Within r²SCAN, Sc4Nb2Sn3C3 (space group C2/c) is found to have a mean Bader effective charge Q_B of Sc of 1.59 e, a mean Bader effective charge Q_B of Nb of 1.33 e, a mean Bader effective charge Q_B of Sn of -0.93 e and a mean Bader effective charge Q_B of C of -2.08 e.
Within r²SCAN, W2Fe3Al2 (space group R3m) is found to have a mean Bader effective charge Q_B of W of 0.19 e, a mean Bader effective charge Q_B of Fe of -1.46 e and a mean Bader effective charge Q_B of Al of 2.00 e.
Within r²SCAN, Sr3PtGa3 (space group C2/m) is found to have a mean Bader effective charge Q_B of Sr of 1.32 e, a mean Bader effective charge Q_B of Pt of -1.62 e and a mean Bader effective charge Q_B of Ga of -0.78 e.
Y2Hf2O5S2 (space group I4/mmm) was studied in r²SCAN, where its mean Bader effective charge Q_B of Y equals 2.15 e, its mean Bader effective charge Q_B of Hf equals 2.68 e, its mean Bader effective charge Q_B of O equals -1.39 e and its mean Bader effective charge Q_B of S equals -1.36 e.
Within r²SCAN, CaIrSi3 (space group I4mm) is found to have a mean Bader effective charge Q_B of Ca of 1.40 e, a mean Bader effective charge Q_B of Ir of -2.46 e and a mean Bader effective charge Q_B of Si of 0.35 e.
Within r²SCAN, MoMn2 (space group Fd-3m) is found to have a mean Bader effective charge Q_B of Mo of 0.12 e and a mean Bader effective charge Q_B of Mn of -0.06 e.
Within r²SCAN, MgSnP2 (space group I-42d) is found to have a mean Bader effective charge Q_B of Mg of 1.62 e, a mean Bader effective charge Q_B of Sn of 1.05 e and a mean Bader effective charge Q_B of P of -1.34 e.
CsAg2I2Cl (space group Cmcm) was studied in r²SCAN+rVV10, where its mean Bader effective charge Q_B of Cs equals 0.84 e, its mean Bader effective charge Q_B of Ag equals 0.39 e, its mean Bader effective charge Q_B of I equals -0.48 e and its mean Bader effective charge Q_B of Cl equals -0.64 e.
HgSnPo (space group P4/nmm) was studied in r²SCAN+rVV10, where its mean Bader effective charge Q_B of Hg equals -0.06 e, its mean Bader effective charge Q_B of Sn equals 0.52 e and its mean Bader effective charge Q_B of Po equals -0.46 e.
Within r²SCAN, Hf5ZnBi3 (space group P63/mcm) is found to have a mean Bader effective charge Q_B of Hf of 1.07 e, a mean Bader effective charge Q_B of Zn of -1.23 e and a mean Bader effective charge Q_B of Bi of -1.38 e.
Within r²SCAN+U, FeScIn2O6 (space group R3) is found to have a mean Bader effective charge Q_B of Fe of 1.94 e, a mean Bader effective charge Q_B of Sc of 2.10 e, a mean Bader effective charge Q_B of In of 1.95 e and a mean Bader effective charge Q_B of O of -1.32 e.
ScZr4Ru (space group C2/m) was studied in r²SCAN, where its mean Bader effective charge Q_B of Sc equals 1.34 e, its mean Bader effective charge Q_B of Zr equals 0.30 e and its mean Bader effective charge Q_B of Ru equals -2.52 e.